DFT results

compound; theory; remark; activation energy including any defect formation (along [310]) [eV]; activation energy including any defect formation (along [-130]) [eV]; activation energy in the easiest direction minus the bulk's [eV]; activation energy in the easiest direction minus the bulk's, plus the segregation energy [eV]
N transport along the Σ5 (001) twist grain boundary in fcc Ir; RPBE; the same calculation in r2SCAN missed its lab check; 1.58; 1.58; -0.43; -1.91